Computed values

orthorhombic YMg3Ga2 (Immm); r2SCAN meta-GGA; (ρλ)_max (worst transport axis): 37.1 ×10⁻¹⁶ Ω m²
monoclinic CsAgWS4 (P21/m); r2SCAN+rVV10; Cs-site Vzz: -0.85 ×10²¹ V/m²; EFG asymmetry parameter η at the Cs site: 0.25; modulus of the cesium nuclear quadrupole coupling e²Qq/h: 0.071 MHz; highest Cs NQR frequency: 0.015 MHz; Ag-site Vzz: -6.44 ×10²¹ V/m²; EFG asymmetry parameter η at the Ag site: 0.01